HISS predicts that the (11-20) facet of ZnAlAsS (R3m, no. 160) (5.9 Å film) has an ionization potential (IP) of 6.29 eV.

DD-PBE0 predicts that delafossite cuprous aluminate (R-3m, no. 166) has a theoretical electronic band gap of 3.68 eV.

r²SCAN predicts that Mn₄Co₈Al₂SnSi (C2/m, no. 12) has an electronic density of states near the Fermi level (within about 0.4 eV) of 0.495 states/eV per atom, a spin polarization ratio near the Fermi energy of 40.38 % and a highest spin moment of any atom of 3.186 μB.

HSE06 predicts that the (11-20) facet of V₄AuCuC₂ (P-6m2, no. 187) (4.3 Å film) has a workfunction of 4.14 eV.

SevenNet-l3i5 (machine-learned potential) predicts that Sc₃In₃Sb₂Te₄ (P-1, no. 2) has an isotropic shear modulus μ (Hill approximation) of 15.34 GPa, a Young's modulus (Voigt–Reuss–Hill average) of 39.92 GPa, a Γ-point frequency of the computational cell's topmost phonon branch of 175.1 cm⁻¹, a polycrystalline Poisson's ratio ν (Hill average) of 0.301, an isotropic aggregate VP of 3.030 km/s and a polycrystalline transverse sound velocity of 1.617 km/s.

r²SCAN+D3(BJ)-ATM predicts that H substituting for O in rock-salt CaO (Fm-3m) (1 in 27) has a ΔE_sub of 6.70 eV.

r²SCAN-L predicts that Fe substituting for Ru in YRuGa5 (P4/mmm) (1 in 4) (remark: doubtful: it includes the strain energy of another functional's geometry) has a ΔE_sub of 0.77 eV.

HSE06 gives the (001) facet of La₅RuTe₄ (I4/m, no. 87) (9.6 Å film) a workfunction of 3.23 eV.